DFT results

one Cl atom on free-standing pristine monolayer 1H-WSe2
functional: HSE06-D3(BJ) on r2SCAN+rVV10 geometries
remark: r2SCAN+rVV10 missed the one such barrier measured; bonds of the sheet break open; new bonds form within the sheet; the atom probably desorbs more easily than it passes; partly strain, at r2SCAN+rVV10's lattice constant
ΔE‡ for passage through the sheet (from the landing site): 6.37 eV

one N atom on free-standing graphene with a divacancy whose 4 rim atoms are replaced by O
functional: r2SCAN+rVV10
remark: r2SCAN+rVV10 missed the one such barrier measured; bonds of the sheet break open
ΔE‡ for passage through the sheet (from the landing site): 2.03 eV
energy of the membrane-crossing transition state relative to the separated atom and sheet: -0.11 eV
E_TS for penetration relative to ½ N2: 4.66 eV
transition-state energy for passing through, relative to an adatom on the pristine sheet: 0.34 eV